Computed values

At the N12 level, Ti2PtSiGe (space group I4/m) shows a density of states within about 0.4 eV of the Fermi level of 0.664 states/eV per atom.
At the r2SCAN+D3(BJ) level, HfVPb3S10 (space group P3m1) shows a density of states within about 0.4 eV of the Fermi level of 0.231 states/eV per atom, a spin polarisation near the Fermi level of 70.00 % and a largest spin moment on one atom of 1.566 μB.
According to TASK, ZrTaGaC (space group P-6m2) has a density of states within about 0.4 eV of the Fermi level of 0.337 states/eV per atom.
At the DFT-LDA level, W3AgO8 (space group C2/m) shows a density of states within about 0.4 eV of the Fermi level of 0.310 states/eV per atom.
At the GGA-PBEsol level, TaTiSi4 (space group P2/c) (ε_biax = -1.5% in the (100) plane) shows a density of states within about 0.4 eV of the Fermi level of 0.274 states/eV per atom, an energy relative to the unstrained cell of 7.808 meV/atom and a mean in-plane stress, positive in tension of -6.154 GPa.
According to TASK, TaSi6CGe6 (space group Cm) has a density of states within about 0.4 eV of the Fermi level of 0.251 states/eV per atom.
According to r²SCAN, UAg2Si2 (space group I4/mmm) has a density of states within about 0.4 eV of the Fermi level of 0.568 states/eV per atom and a largest spin moment on one atom of 2.517 μB.
At the r²SCAN level, Cs2KRuC6N6 (space group Fm-3m) shows a density of states within about 0.4 eV of the Fermi level of 0.277 states/eV per atom, a spin polarisation near the Fermi level of -88.02 % and a largest spin moment on one atom of 0.719 μB.
At the HSE level, HfTi2PdNi3P4 (space group Pm) (at 8 GPa) shows a density of states within about 0.4 eV of the Fermi level of 0.165 states/eV per atom.
At the GGA-PBEsol level, Y6Ru4ZnCd (space group P4/mmm) (-2.25% uniaxial strain along [001]) shows a density of states within about 0.4 eV of the Fermi level of 0.625 states/eV per atom and a uniaxial stress, positive in tension of -1.812 GPa.
At the WC level, LiSe2 (space group Pa-3) shows a density of states within about 0.4 eV of the Fermi level of 0.833 states/eV per atom.
According to r²SCAN, MnCu2 (space group Cmcm) has a density of states within about 0.4 eV of the Fermi level of 0.299 states/eV per atom, a spin polarisation near the Fermi level of 0.58 % and a largest spin moment on one atom of 3.864 μB.